Computed values

We ran r²SCAN on a Ga atom (bonded to 5 O; to 4 O without the defect; 2.64 Å from the defect) at interstitial H (charge -1; as a hydroxyl; nearest metals Zn at 2.5 Å, Ga at 2.6 Å, Ga at 2.6 Å, Zn at 2.7 Å and Zn at 2.9 Å) in amorphous Ga-Zn oxide (Ga:Zn = 1:1) (remark: such values missed their lab check; a learned potential made the glass; metals trap two of the electrons) and found that its ⁷¹Ga NMR quadrupolar coupling parameter C_Q is -9.4 MHz and its quadrupolar asymmetry is 0.66.
When a Ga atom (bonded to 4 O; 2.70 Å from the defect) at interstitial H (charge -1; as a hydroxyl; nearest metals Ga at 2.5 Å, Ga at 2.5 Å, Ga at 2.7 Å, Ga at 3.2 Å and Ga at 3.2 Å) in Ga₂O₃ (amorphous) is calculated with r²SCAN (remark: such values missed their lab check; a learned potential made the glass; metals trap two of the electrons), the ⁷¹Ga NMR quadrupolar coupling parameter C_Q is 18.9 MHz and the quadrupolar asymmetry is 0.48.
When a Ga atom (bonded to 5 O at 1.87 to 2.02 Å) in amorphous In-Ga-Zn oxide (In:Ga:Zn = 1:4:1) (defect-free, quenched sample 6) is calculated with HSE06 on r2SCAN geometries (remark: such values missed their lab check; a learned potential made the glass), the ⁷¹Ga NMR quadrupolar coupling parameter C_Q is -14.8 MHz.
We ran HSE06 on r2SCAN geometries on a Ga atom (bonded to 4 O; 3.98 Å from the defect) at interstitial H (charge -1; as H on metal; nearest metals Ga at 1.6 Å, Zn at 1.8 Å, Ga at 2.9 Å, Ga at 3.2 Å and In at 3.4 Å) in In-Ga-Zn oxide (amorphous, 3:2:1 metal atomic ratio) (remark: such values missed their lab check; a learned potential made the glass; usually not the lowest form at this charge) and found that its ⁷¹Ga NMR quadrupolar coupling parameter C_Q is 6.6 MHz.
We ran HSE06 on r2SCAN geometries on a Ga atom (bonded to 4 O at 1.81 to 1.89 Å) in amorphous In-Ga oxide (In:Ga = 1:5) (defect-free, quenched sample 8) (remark: such values missed their lab check; a learned potential made the glass) and found that its ⁷¹Ga NMR quadrupolar coupling parameter C_Q is 14.0 MHz.
When a Ga atom (bonded to 5 O at 1.89 to 1.97 Å) in amorphous In-Ga-Zn oxide (In:Ga:Zn = 1:2:1) (defect-free, quenched sample 7) is calculated with r²SCAN (remark: such values missed their lab check; a learned potential made the glass), the ⁷¹Ga NMR quadrupolar coupling parameter C_Q is -9.8 MHz and the quadrupolar asymmetry is 0.63.
When a Ga atom (bonded to 5 O at 1.84 to 2.00 Å) in non-crystalline In-Ga oxide of metal composition In:Ga = 1:1 (non-defective cell, melt-quench realization 5) is calculated with r²SCAN (remark: such values missed their lab check; a learned potential made the glass), the ⁷¹Ga NMR quadrupolar coupling parameter C_Q is 7.7 MHz and the quadrupolar asymmetry is 0.28.
When a Ga atom (bonded to 4 O; 3.00 Å from the defect) at an O vacancy (charge 0; the missing O was bonded to 1 Ga and 3 Zn; nearest metals Zn at 1.7 Å, Zn at 1.8 Å, Zn at 1.9 Å, Ga at 3.0 Å and Zn at 3.2 Å) in non-crystalline Ga-Zn oxide of metal composition Ga:Zn = 1:2 is calculated with HSE06 on r2SCAN geometries (remark: such values missed their lab check; a learned potential made the glass; includes a lasting rearrangement of the glass), the ⁷¹Ga NMR quadrupolar coupling parameter C_Q is 19.2 MHz.
We ran LAK on r2SCAN geometries on a Ga atom (bonded to 5 O; 2.90 Å from the defect) at an O vacancy holding two H (charge +2; as one H on metal and a hydroxyl; the missing O was bonded to 3 Ga; nearest metals Ga at 1.8 Å, Ga at 2.0 Å, Ga at 2.2 Å, Ga at 3.1 Å and Zn at 3.6 Å) in non-crystalline Ga-Zn oxide of metal composition Ga:Zn = 5:1 (remark: such values missed their lab check; a learned potential made the glass) and found that its ⁷¹Ga NMR quadrupolar coupling parameter C_Q is 20.8 MHz.
We ran HSE06 on r2SCAN geometries on a Ga atom (bonded to 4 O; 2.43 Å from the defect) at an O vacancy (charge +2; the missing O was bonded to 1 Ga and 3 Zn; nearest metals Zn at 1.7 Å, Zn at 2.4 Å, Ga at 2.4 Å, Zn at 3.0 Å and Ga at 3.3 Å) in In-Ga-Zn oxide (amorphous, 1:1:2 metal atomic ratio) (remark: such values missed their lab check; a learned potential made the glass; includes a lasting rearrangement of the glass) and found that its ⁷¹Ga NMR quadrupolar coupling parameter C_Q is 37.2 MHz.
When a Ga atom (bonded to 4 O; 3.17 Å from the defect) at an O vacancy with two H 3.4 and 5.8 Å away (charge +2; as one H on metal and a hydroxyl; the missing O was bonded to 2 Ga and 1 Zn; the metals nearest to the vacant site are Ga at 1.7 Å, Ga at 2.0 Å, Zn at 2.2 Å, Ga at 3.3 Å and Zn at 3.4 Å) in non-crystalline Ga-Zn oxide of metal composition Ga:Zn = 2:1 is calculated with LAK on r2SCAN geometries (remark: such values missed their lab check; a learned potential made the glass; includes a lasting rearrangement of the glass), the ⁷¹Ga NMR quadrupolar coupling parameter C_Q is -11.5 MHz.
When a Ga atom (bonded to 4 O; 3.88 Å from the defect) at an O vacancy holding two H (charge 0; as two H on metals; the missing O was bonded to 3 In and 1 Ga; nearest metals Ga at 1.9 Å, In at 2.3 Å, In at 2.4 Å, In at 2.8 Å and Zn at 3.3 Å) in amorphous InGaZnO₄ with a low mass density of 5.53 g cm⁻³ is calculated with r²SCAN (remark: such values missed their lab check; a learned potential made the glass; includes a lasting rearrangement of the glass), the ⁷¹Ga NMR quadrupolar coupling parameter C_Q is 21.0 MHz and the quadrupolar asymmetry is 0.75.